Simulation summary

With RPBE + Boltzmann transport, we obtain for HfCo2Si2 (I4/mmm) (remark: the same calculation in r2SCAN missed its lab check) a phonon-limited electrical resistivity along a at 295 K of 21.0 μΩ-cm, an electrical resistivity due to phonon scattering at 295 K, current along c of 8.50 μΩ-cm and a ρ_ph,avg at 295 K (average over directions) of 14.1 μΩ-cm.
With RPBE + Boltzmann transport, we obtain for CuBe2 (Fd-3m, no. 227) (remark: the same calculation in r2SCAN missed its lab check) a resistivity due to electron-phonon scattering at 295 K of 5.46 μΩ-cm, a resistivity due to electron-phonon scattering at 373 K of 7.60 μΩ-cm and a resistivity due to electron-phonon scattering at 673 K of 15.6 μΩ-cm.
With r²SCAN + Boltzmann transport, we obtain for CsCl-type ScPd (remark: this method missed its lab check) a resistivity due to electron-phonon scattering at 295 K of 10.2 μΩ-cm, a resistivity due to electron-phonon scattering at 373 K of 13.1 μΩ-cm and a resistivity due to electron-phonon scattering at 673 K of 23.6 μΩ-cm.
Calculations on LiPt (P-6m2) with r²SCAN + spin-orbit coupling + Boltzmann transport (remark: the same calculation in r2SCAN missed its lab check) yield a phonon-limited electrical resistivity along a at 295 K of 4.23 μΩ-cm, an electrical resistivity due to phonon scattering at 295 K, current along c of 14.0 μΩ-cm and a ρ_ph,avg at 295 K (average over directions) of 5.51 μΩ-cm.
Calculations on B2 CuZn with PBEsol + Boltzmann transport with electron-phonon scattering (remark: the same calculation in r2SCAN missed its lab check) yield a resistivity due to electron-phonon scattering at 295 K of 4.17 μΩ-cm and an EMFP at 295 K (ρλ product / phonon-limited resistivity) of 16.9 nm.
Calculations on YPb3 (Pm-3m, no. 221) with RPBE + Boltzmann transport with electron-phonon scattering (remark: the same calculation in r2SCAN missed its lab check; may not be converged) yield a resistivity due to electron-phonon scattering at 295 K of 33.4 μΩ-cm and an EMFP at 295 K (ρλ product / phonon-limited resistivity) of 3.17 nm.
With r²SCAN + Boltzmann transport with electron-phonon scattering, we obtain for ThCr2Si2-type ScCo2Si2 (remark: this method missed its lab check) a phonon-limited electrical resistivity along a at 295 K of 18.8 μΩ-cm, an electrical resistivity due to phonon scattering at 295 K, current along c of 9.02 μΩ-cm, a phonon-limited electrical resistivity at 295 K from the direction-averaged conductivity of 13.8 μΩ-cm and an EMFP at 295 K (ρλ product / phonon-limited resistivity) of 10.2 nm.
With RPBE + Boltzmann transport, we obtain for D022 Al3Ta (I4/mmm) (D022 structure) (remark: the same calculation in r2SCAN missed its lab check) a phonon-limited electrical resistivity along a at 295 K of 26.5 μΩ-cm, an electrical resistivity due to phonon scattering at 295 K, current along c of 26.3 μΩ-cm and a ρ_ph,avg at 295 K (average over directions) of 26.4 μΩ-cm.
With r²SCAN + Boltzmann transport, we obtain for Pd2B (Pnnm, no. 58) (remark: this method missed its lab check) a phonon-limited electrical resistivity along a at 295 K of 10.3 μΩ-cm, a ρ_ph along the b axis at 295 K of 7.65 μΩ-cm, an electrical resistivity due to phonon scattering at 295 K, current along c of 22.8 μΩ-cm and a ρ_ph,avg at 295 K (average over directions) of 11.0 μΩ-cm.
With r²SCAN + spin-orbit coupling + Boltzmann transport, we obtain for CsCl-type LuPd (Pm-3m, no. 221) (remark: the same calculation in r2SCAN missed its lab check) a resistivity due to electron-phonon scattering at 295 K of 8.20 μΩ-cm, a resistivity due to electron-phonon scattering at 373 K of 10.4 μΩ-cm and a resistivity due to electron-phonon scattering at 673 K of 18.9 μΩ-cm.
With PBEsol + Boltzmann transport with electron-phonon scattering, we obtain for HfCd (P4/nmm, no. 129) (remark: the same calculation in r2SCAN missed its lab check; may not be converged; the phonons aren't converged) a phonon-limited electrical resistivity along a at 295 K of 22.5 μΩ-cm, an electrical resistivity due to phonon scattering at 295 K, current along c of 31.6 μΩ-cm, a phonon-limited electrical resistivity at 295 K from the direction-averaged conductivity of 24.9 μΩ-cm and an EMFP at 295 K (ρλ product / phonon-limited resistivity) of 5.33 nm.
With r²SCAN + Boltzmann transport, we obtain for Mg2Rh (I4/mmm, no. 139) (remark: this method missed its lab check) a phonon-limited electrical resistivity along a at 295 K of 6.76 μΩ-cm, an electrical resistivity due to phonon scattering at 295 K, current along c of 4.78 μΩ-cm and a ρ_ph,avg at 295 K (average over directions) of 5.94 μΩ-cm.
With r²SCAN + spin-orbit coupling + Boltzmann transport, we obtain for Pd3In (Pm-3m, no. 221) (remark: the same calculation in r2SCAN missed its lab check) a resistivity due to electron-phonon scattering at 295 K of 10.7 μΩ-cm, a resistivity due to electron-phonon scattering at 373 K of 13.7 μΩ-cm and a resistivity due to electron-phonon scattering at 673 K of 24.5 μΩ-cm.
With RPBE + Boltzmann transport with electron-phonon scattering, we obtain for B2 YRh (Pm-3m) (remark: the same calculation in r2SCAN missed its lab check; may not be converged) a resistivity due to electron-phonon scattering at 295 K of 6.50 μΩ-cm and an EMFP at 295 K (ρλ product / phonon-limited resistivity) of 23.6 nm.
Calculations on ScAg2In (Fm-3m) with RPBE + Boltzmann transport with electron-phonon scattering (remark: the same calculation in r2SCAN missed its lab check) yield a resistivity due to electron-phonon scattering at 295 K of 21.9 μΩ-cm and an EMFP at 295 K (ρλ product / phonon-limited resistivity) of 7.08 nm.
Calculations on A15 Mo3Si (Pm-3n, no. 223) with PBEsol + Boltzmann transport (remark: the same calculation in r2SCAN missed its lab check) yield a resistivity due to electron-phonon scattering at 295 K of 12.5 μΩ-cm, a resistivity due to electron-phonon scattering at 373 K of 16.4 μΩ-cm and a resistivity due to electron-phonon scattering at 673 K of 31.1 μΩ-cm.